Calculated properties

## Ga dangling bond (backed by three As) with Si in place of the Ga near the interface of Al2O3 on In0.5Ga0.5As(110), 0.8 Å inside In0.5Ga0.5As from its lower (110) interface with Al2O3 (interface 2)
r2SCAN results
remark: one site in one model; shallow levels aren't counted
q (E_VBM ≤ EF ≤ E_CBM, In0.5Ga0.5As): 1 e